First-principles data

| Compound | Symmetry | Functional | Result |
|---|---|---|---|
| Sr2CoCuN | P4/mmm, no. 123 | r²SCAN | electric field gradient (EFG) Vzz at strontium nuclei -12.5 ×10²¹ V/m²; (Vxx − Vyy)/Vzz at the Sr site 0.28; unsigned quadrupole coupling constant (QCC) of Sr 92.3 MHz; highest zero-field quadrupole resonance frequency of the Sr nuclei 15.3 MHz; electric field gradient (EFG) Vzz at cobalt nuclei -0.04 ×10²¹ V/m²; electric field gradient (EFG) Vzz at copper nuclei -1.07 ×10²¹ V/m² |
| SrMgGaAl2 | Imm2, no. 44 | r²SCAN | wavelength of the dip in R(λ) 470 nm; reflectance at the dip 51 % |
| AgMgAlF6 | P-31c | r²SCAN | shortest Al–F bond length 1.81 Å; shortest Mg–F bond length 1.99 Å; shortest Ag–F bond length 2.47 Å |
| Zr3PdPt2In2Ga | Amm2, no. 38 | r²SCAN | DOS at the Fermi level (SOC included) 0.26 per eV per atom |